compound, symmetry, system, theory, remark, result
baddeleyite-type HfO₂, -, "substitutional S on the O site (S(O)), charge +2, on the O site with 3 Hf at 2.04 to 2.14 Å, atom: S with 1 O at 1.72 Å and 5 Hf at 2.49 to 3.33 Å, part of the defect", r2SCAN ΔSCF, "such values missed their lab check, which had only other elements", core-level S 2p binding-energy shift (relative to S on O's site at charge 0) 3.13 eV; initial-state part of the S 2p shift (relative to S on O's site at charge 0) 3.07 eV; final-state (screening) part of the S 2p shift (relative to S on O's site at charge 0) 0.06 eV
amorphous 2:2:1 indium-gallium-zinc oxide, -, "O atom (bonded to 3 In and 1 Ga; to 3 In without the defect; 3.67 Å from the defect) at interstitial H (charge -1; as a hydroxyl; nearest metals Ga at 2.4 Å, In at 2.4 Å, Zn at 2.5 Å, Zn at 2.7 Å and In at 3.1 Å)", DFT-r2SCAN, "not checked against measurements; a learned potential made the glass; metals trap two of the electrons, and in HSE06 such forms are almost never as stable as charge +1; includes a lasting rearrangement of the glass; without the cell's charged background, about 0.2 eV higher per unit of positive charge; with the core hole its sign may differ", initial-state O 1s binding-energy shift (relative to its element's mean in the defect-free film) 0.06 eV; initial-state O 1s binding-energy shift (relative to the same atom without the defect) 0.02 eV
barium–lutetium neutral-atom pair in isolation, -, "lowest electronic state found, relative to the separated-atom limit", scalar-relativistic r2SCAN, not checked against measurements, interaction energy (1.5 Å apart) 40.93 eV; interaction energy (1.6 Å apart) 28.11 eV; interaction energy (1.8 Å apart) 13.15 eV; interaction energy (2 Å apart) 6.006 eV; interaction energy (2.2 Å apart) 2.517 eV; interaction energy (2.4 Å apart) 0.654 eV
Si-terminated hexagonal MoSi₂(101̄1) with adsorbed CH₂CHC, -, -, RPBE//rev-vdW-DF2, the same calculation in rev-vdW-DF2 missed its lab check, formation energy (against CH4(g) and H2(g)) 4.08 eV
amorphous Si3N4 with 4.3 NH2 and 4.3 NH per nm², -, "reaction [C6H4N3]* + HfCl4 → Cl* + [C6H4N3]HfCl3 at a full inhibitor layer of benzotriazole (bound by benzotriazole + NH2* → C6H4N3* + NH3; 3.4 per nm²), 1.16 nm² cell", ωB97M-V//r2SCAN+rVV10, not checked against measurements; its edge-sharing tetrahedra may be unusually reactive; one patch of a glass that a learned potential made; the slab has a lower form, transition-state energy (relative to the separated reactants) 1.02 eV; activation barrier (from the adsorbed state) 1.79 eV; reaction energy (from the separated reactants to the adsorbed products) -0.49 eV; reaction energy (from the separated reactants to the separated products) 0.33 eV
hcp Os (202̄5)[12̄10] symmetric tilt boundary, -, -, PBEsol + SOC + Landauer transport, the same calculation in r2SCAN missed its lab check; a lower structure may exist; may depend on the cell's size, specific resistance 0.852 fΩ m²; mean electron reflection probability 54.8 %; Landauer conductance per area 0.6432 ×10¹⁵ S/m²
gas-phase reaction Al(NiPr2)3 → AlH(NiPr2)2 + iPrN=CMe2, -, -, transition-state theory on ωB97M-V//PBE0-D3(BJ), not checked against measurements, log10 of the high-pressure rate constant in s⁻¹ (200 °C) -2.9; log10 of the high-pressure rate constant in s⁻¹ (300 °C) -0.2; log10 of the high-pressure rate constant in s⁻¹ (400 °C) 1.7
amorphous In-Ga-Zn oxide (In:Ga:Zn = 1:1:2), -, "Zn atom (neighbours O at 1.89, 1.91 and 1.98 Å; H at 1.67 Å; nearest metal Zn at 3.06 Å; 1.67 Å from the defect) at interstitial H (charge -1; as H on metal; nearest metals Zn at 1.7 Å, In at 1.9 Å, Zn at 2.7 Å, Ga at 2.9 Å and Zn at 3.4 Å)", HSE06 ΔSCF on r2SCAN geometries, "not checked against measurements; a learned potential made the glass; usually not the lowest form at this charge; includes a lasting rearrangement of the glass; without the cell's charged background, about 0.2 eV higher per unit of positive charge", core-level Zn 2p binding-energy shift (relative to its element's mean in the defect-free film) -0.04 eV
Be-doped tetragonal (P42/nmc) Hf₀.₅Zr₀.₅O₂ with Be on 3.12% of cation sites and compensating vacancies on 1.56% of O sites, -, "-2% biaxial strain relative to the polar phase's (001) plane, lowest-energy orientation for this phase, one Zr₁₆Hf₁₅BeO₆₃ SQS cell", DFT (LDA), the same calculation in r2SCAN+rVV10 missed its lab check, "mean static permittivity (at fixed strain) 36.7; static permittivity normal to the film (at fixed strain, with its fourfold axis in the film's plane) 48.7; lowest principal static permittivity (at fixed strain) 20.5; middle principal static permittivity (at fixed strain) 40.6; highest principal static permittivity (at fixed strain) 48.9"
monoclinic (P21/c) HfO2 with Sn on 6.25% of the cation sites, -, "stress-free, one quasi-random Hf30Sn2O64 cell", DFT (LDA), not checked against measurements, mean optical permittivity 4.98
amorphous SiO₂ surface with 4.1 fluorine atoms per square nanometer, -, "etch step (*O)SiF3 + CF2(g) → SiF3-CF2-*O (CF2 inserting into the Si-O back bond; once the site has reacted with 1 HF), at a site with one Si that starts bonded to F at 1.56, F at 1.57, F at 1.57 and O at 1.61 Å, whose 1.61 Å bond breaks, 1.45 nm² cell", HSE06-D3(BJ)//r2SCAN+rVV10 with a CCSD(T) cluster correction, "r2SCAN+rVV10 missed its lab check on barriers; one patch of a glass that a learned potential made; one site of one small amorphous model; the surface is metastable, as it has a lower form", activation barrier (from the adsorbed state) 0.91 eV; transition-state energy (relative to the separated reactants) 0.76 eV; reverse barrier 1.40 eV; overall barrier (largest rise from any state to a later one) 0.91 eV
amorphous InGaZnO₄ cooled from the melt at 270 K/ps, -, nearest metal to an H on metal at interstitial H (charge -1), r2SCAN ΔSCF, not checked against measurements; a learned potential made the glass; some sites aren't minima in HSE06; some sites include a lasting rearrangement of the glass; most sites probably have a lower form, scatter (1σ) of the core-level Zn 2p binding-energy shift (over 14 sites where that is Zn) 0.32 eV
BN, F-43m, "Mg on B's site, charge -1, atom: N with 3 B at 1.50 Å and 1 Mg at 1.82 Å, 1.8 Å from the defect", r2SCAN ΔSCF, such values missed their lab check, core-level N 1s binding-energy shift (relative to the perfect crystal) -2.02 eV; initial-state part of the N 1s shift (relative to the perfect crystal) -2.28 eV; final-state (screening) part of the N 1s shift (relative to the perfect crystal) 0.26 eV
sinoite (Si₂N₂O), -, "substitutional Cu on the Si site (Cu(Si)), charge 0, spin 3/2, about C1 symmetry, nucleus: Si with 1 O at 1.62 Å and 3 N at 1.71 to 1.73 Å, 3.16 Å from the atom with the most spin", DD-PBE0 on HSE06 geometries, the isotropic part lacks core polarization, isotropic ²⁹Si hyperfine coupling a 7.26 MHz; axial ²⁹Si hyperfine coupling b (A∥ = a + 2b) -0.34 MHz
bare Rh(111), -, "C atom (in C2H5Ga; bonded to 2 H, C and Ga) of reacted GaEt3 (split into C2H5Ga (on Rh) and 2 × C2H5 (on Rh)), coverage 1.01 per nm²", RPBE ΔSCF on r2SCAN+rVV10 geometries, "its lab check passed, but had no case like this; other products may be lower", "core-level C 1s binding energy (from the Fermi level, calibrated to one measured line) 283.96 eV"
amorphous 2:1:1 indium-gallium-zinc oxide, -, "Zn atom (bonded to 5 O; 3.18 Å from the defect) at interstitial H (charge -1; as a hydroxyl; nearest metals In at 2.6 Å, In at 2.7 Å, Zn at 2.8 Å, Ga at 2.8 Å and Zn at 3.2 Å)", DFT-r2SCAN, "such values missed their lab check; a learned potential made the glass; it may ionize in a larger cell; metals trap two of the electrons, and in HSE06 such forms are almost never as stable as charge +1", quadrupole coupling C_Q of ⁶⁷Zn -19.6 MHz; field-gradient asymmetry η 0.58